First-principles data

[DFT-r2SCAN] ThLaN2 [R-3m, #166]: density = 9.24 g/cm³, energy above competing phases = -12 meV/atom, cohesive energy = 6.56 eV/atom, states at Fermi level = 0.33 per eV per atom
[the DFT code (rVV10)] Mg ZIF with CN at position 2 and N at 4 and 5: density = 0.761 g/cm³, largest sphere that fits = 9.95 Å
[r2SCAN+rVV10] Ta3LaB2 [P6/mmm, #191]: density = 11.74 g/cm³, energy above competing phases = 448 meV/atom, cohesive energy = 7.16 eV/atom, states at Fermi level = 0.61 per eV per atom
[DFT-r2SCAN] Ir2EuAs2 [P4/nmm, #129]: density = 12.44 g/cm³, cohesive energy = 5.18 eV/atom, states at Fermi level = 0.48 per eV per atom